DFT results

1. an extra Au atom in amorphous HfSiO4, charge +1, mean over cells' lowest sites: DFT (r2SCAN) (remark: this method missed its lab check; a learned potential made the glass) nearest-neighbor distance of Au 2.01 Å